Computed values

Sn₃Ga₃Nb₁₀ (P1), point defect V_Ga⁰ (next to 2 Ga and 8 Nb), relative to the pure elements, supercell of 32 atoms; BEEF-vdW (remark: doubtful: it includes the strain energy of another functional's geometry); defect formation energy: 2.94 eV
YbPb3 (Pm-3m), (111) surface, 5.6 Å film; PET-OMat-S (machine-learned potential); surface energy: 0.43 J/m^2
Al₁₂NiRu (Amm2); LAK; mean density of states in a window of roughly ±0.4 eV centred on E_F: 0.362 states/eV per atom
Mg4ZrZn5 (P4/mmm), (110) surface, 6.8 Å film; WC (remark: doubtful: it includes the strain energy of another functional's geometry); surface energy: 1.16 J/m^2
Pt₄MgCa₂Si₃ (P-4m2); HSE03; mean density of states in a window of roughly ±0.4 eV centred on E_F: 0.430 states/eV per atom
SnZrS₂Te₂ (Pm), 2D form, 2-layer-thick film; HSEsol (remark: doubtful); WF: 5.68 eV
ordered W₀.₅Mo₀.₅Se₂ (P-6m2), point defect Moᵢ⁰, periodic cell with 24 atoms; r2SCAN (remark: doubtful: the moment doesn't fit the electron count, so bands are partly filled on this k-mesh); net spin magnetic moment per cell: 0.873 Bohr magnetons; maximum atom-resolved spin moment: 0.486 Bohr magnetons
K5AuI4 (I4/mmm), (110) surface, 13.9 Å film; PBEsol; surface energy: 0.10 J/m^2